Q: What does DFT-PBEsol give for the point defect Nb_V (8-fold site) in V3Mn4Si (vanadium manganese silicide) (#166) (substitution level 1/12)?
A: The unit-cell parameter a is 3.999 Å, the lattice constant c is 19.74 Å, the mean distance between the dopant and its 8 nearest neighbours is 2.486 Å and the relative change in volume per atom is 1.499 %.